DFT results

Si diffusion along the (10-12)[1-210] symmetric tilt grain boundary in hcp Ru was studied in RPBE (remark: the same calculation in r2SCAN missed its lab check; may depend on the cell's width), where its migration barrier of the Si interstitial or interstitialcy (along [10-1-1]) equals 2.80 eV.